At the r2SCAN meta-GGA level, interstitial chlorine in low-density amorphous InGaZnO4 (4.75 g/cm³) (charge -1, as a chloride ion, with Cl bonded to Zn at 2.36 Å, Zn at 2.37 Å) (remark: a learned potential made the glass) shows a highest harmonic wavenumber of the defect's atoms, with the host held of 239 cm-1 and a Bader charge of that Cl of -0.65 e.
According to r2SCAN meta-GGA, the hcp Ru(0001) / 4 atomic planes of fcc Al(111) / hcp Ru(0001) junction (bottom-up layer order, up to 2.8% applied strain, close-packed rows parallel) (remark: an idealized interface) has an interlayer spacing (between the lower Ru and the Al) of 2.05 Å and a shortest Ru-Al distance (between the lower Ru and the Al) of 2.59 Å.
According to HSE06-D3(BJ)//r2SCAN+rVV10, the reaction O-H* + YCp3 → O-Y(C5H5)2* + CpH (first ligand exchange) on alpha-cristobalite SiO2 (101) surface, single silanol coverage 4.9 /nm² (1.63 nm² surface cell) (remark: not checked against measurements) has an adsorption energy before reaction (negative if bound) of -1.50 eV, a reaction energy (from the separated reactants to the separated products) of -0.84 eV, a reaction energy (from the separated reactants to the separated products, at the best site found) of -1.10 eV, a reaction energy (from the separated reactants to the adsorbed products, before desorption) of -1.51 eV and a desorption energy of the gaseous product of 0.68 eV.
At the r2SCAN+rVV10 level, one Au atom on defect-free freestanding single-layer 1T-ZrS2 (initial adsorption site, periodic layer of 48 atoms per supercell) (remark: the spin state depends on the k-mesh) shows a highest filled level relative to the vacuum (on the atom's side) of -5.24 eV and a lowest empty level relative to the vacuum (on the atom's side) of -5.10 eV.